Calculated properties

PBE run on NbAs2 (space group C2/m), (100) surface, 16.4 Å film finished: mean NN distance = 2.634 angstrom, extent of the slab's atomic coordinates along the surface normal = 14.80 angstrom, shortest interatomic distance = 2.505 angstrom
r2SCAN run on monoclinic aluminum tantalate(001) slab (space group P2/c), 7.3 Å thick finished: ionisation energy = 6.91 eV
HSE06@PBE run on monoclinic In₂GaAlAs₄(010) slab (space group Cm), 4.2 Å thick finished: calculated electronic band gap = 2.21 eV
AM05 run on ZrGe (space group Pnma), (001) surface, 10.8 Å film (remark: doubtful: it includes the strain energy of another functional's geometry) finished: surface formation energy = 1.54 J/m²
HSE06@PBE run on wurtzite zinc sulfide(101̄0) slab (space group P6₃mc), 13.3 Å thick finished: ionisation energy = 6.84 eV; vs measured: ZnS (phase not stated): ionisation energy 7.5 eV
PBE run on Ti4Nb3Al9 (space group P4/mmm), neutral Al-on-Ti antisite (site 3 of 3), 32-atom cell finished: DOS within ~0.4 eV of EF = 0.557 states/eV per atom
r2SCAN run on monoclinic Co₂GeSi(001) slab (space group P2₁), 13.5 Å thick finished: surface formation energy = 2.01 J/m²
LDA run on trigonal InGa₂Al₃P₆ (space group P31m) finished: empirical Vickers hardness estimate = 7.113 GPa, polycrystalline longitudinal sound velocity = 6.525 km/s, aggregate shear-wave velocity VS = 3.671 km/s, Debye characteristic temperature from elastic data = 443.4 K
SCAN run on CuAu-I ordered InGaAs2 (space group P-4m2), neutral Ga interstitial, 32-atom cell, from the pure elements (remark: doubtful: it includes the strain energy of another functional's geometry) finished: energy of formation = 2.59 eV
TPSS run on triclinic silver manganese phosphate (space group P1̄) finished: max. atomic spin moment ms = 4.537 Bohr magnetons
r2SCAN run on MgCdS2 (space group P3m1), (11-20) surface, 8.2 Å film finished: surface formation energy = 0.52 J/m²
PBEsol run on MoGeSi (space group I4mm), (100) surface, 4.9 Å film finished: DOS within ~0.2 eV of EF = 0.564 states/eV per atom